{"compound": "hydroxylated α-Al2O3(0001), with 15.3 bridging OH per nm²", "system": "reaction O-HfCl3* + H2O → O-HfCl2(OH)* + HCl (co-reactant's ligand exchange; following O-H* + HfCl4 → O-HfCl3* + HCl; the grafted Hf is bonded to one O and two OH of the surface), 1.37 nm² cell", "method": "HSE06-D3(BJ)//r²SCAN+rVV10", "remark": "r2SCAN+rVV10 missed its lab check on barriers", "activation barrier (from the adsorbed state) [eV]": 0.78, "transition-state energy (relative to the separated reactants) [eV]": 0.05, "reverse barrier (from the adsorbed products) [eV]": 0.14, "overall barrier (largest rise from any state to a later one, desorption included) [eV]": 1.21}
{"compound": "fluorite-type cobalt disilicide", "system": "v_Si-mediated B_Si diffusion, path: the lowest for long-range travel", "method": "r2SCAN", "remark": "a rival form or path lies close; not checked against measurements", "migration volume (positive if pressure raises the barrier) [Å³]": 2.7, "slope of the migration barrier with tensile biaxial strain in the (001) plane (minimum over orientations) [meV/%]": -109, "slope of the migration barrier with tensile biaxial strain in the (001) plane (maximum over orientations) [meV/%]": 17, "slope of the migration barrier with tensile strain under uniaxial stress along [100] (minimum over orientations) [meV/%]": -36, "slope of the migration barrier with tensile strain under uniaxial stress along [100] (maximum over orientations) [meV/%]": 43}
{"compound": "a-In–Ga–Zn–O with cation ratio In:Ga:Zn = 1:4:1", "system": "O atom (bonded to 1 In and 2 Ga; 3.22 Å from the defect) at interstitial H (charge -1; as H on metal; nearest metals Ga at 1.6 Å, Ga at 2.9 Å, Ga at 3.1 Å, In at 3.2 Å and In at 3.2 Å)", "method": "r2SCAN", "remark": "not checked against measurements; a learned potential made the glass; usually not the lowest form at this charge; includes a lasting rearrangement of the glass; without the cell's charged background, about 0.2 eV higher per unit of positive charge; with the core hole its sign may differ", "initial-state O 1s binding-energy shift (relative to its element's mean in the defect-free film) [eV]": -0.02, "initial-state O 1s binding-energy shift (relative to the same atom without the defect) [eV]": 0.00}
{"compound": "InGaZnO₄ in the amorphous phase", "system": "Ga atom (bonded to 4 O; 3.37 Å from the defect) (the lower in coupling of 2 such) at interstitial H (charge -1; as a hydroxyl; nearest metals Ga at 2.5 Å, Ga at 2.5 Å, Zn at 2.6 Å, Zn at 3.0 Å and In at 3.3 Å)", "method": "HSE06 on r²SCAN geometries", "remark": "such values missed their lab check; a learned potential made the glass; it may ionize in a larger cell; metals trap two of the electrons, and in HSE06 such forms are almost never as stable as charge +1; includes a lasting rearrangement of the glass", "quadrupole coupling C_Q of ⁷¹Ga [MHz]": -23.1}